brownmillerite Sr2In2O5 (Ima2) (+1.6% uniaxial strain along [100], other dimensions held) was studied in SG4, where its energy relative to the unstrained structure equals 1.601 meV atom⁻¹ and its uniaxial stress (+ tensile, − compressive) equals 2.369 GPa.
Ga2AlP3 (I-4m2) (+1.5% biaxial strain in the (001) plane) was studied in GFN1-xTB (tight binding), where its energy relative to the unstrained structure equals 3.109 meV atom⁻¹ and its ⟨σ$_∥$⟩ (tension positive) equals 1.495 GPa.
ordered Cd$_{0.8}$Hg$_{0.2}$S$_{0.2}$Se$_{0.8}$ (R3m, No. 160) (+1.6% equibiaxial strain in (0001), other strain components zero) was studied in SOGGA, where its energy relative to the unstrained structure equals 4.660 meV atom⁻¹ and its ⟨σ$_∥$⟩ (tension positive) equals 1.868 GPa.
Within r2SCAN meta-GGA, Sr$_3$Ag$_2$Mg$_2$P$_4$ (P-3m1, No. 164) ((10-10) in-plane biaxial strain of +2%) is found to have an energy relative to the unstrained structure of 6.807 meV atom⁻¹ and a ⟨σ$_∥$⟩ (tension positive) of 2.259 GPa.
Within r2SCAN meta-GGA, Mg$_2$HfO$_4$ (C2/m, No. 12) ((100) in-plane biaxial strain of -2.25%) is found to have an energy relative to the unstrained structure of 10.88 meV atom⁻¹ and a ⟨σ$_∥$⟩ (tension positive) of -6.090 GPa.
zinc-blende Si$_{0.5}$Ge$_{0.5}$ (+3% shear, axes [001] and [110]) was studied in vdW-DF-cx, where its energy relative to the unstrained structure equals 4.160 meV atom⁻¹ and its shear stress equals 2.035 GPa.
TaRu$_5$Si$_4$ (P4/mmm, No. 123) ((110) in-plane biaxial strain of +1.5%) was studied in r2SCAN meta-GGA (remark: doubtful), where its energy relative to the unstrained structure equals 6.803 meV atom⁻¹.
Within PET-OMat-S (machine-learned potential), AuInTe$_4$ (C2/m, No. 12) ((001) in-plane biaxial strain of -3%) is found to have an energy relative to the unstrained structure of 8.943 meV atom⁻¹ and a ⟨σ$_∥$⟩ (tension positive) of -1.361 GPa.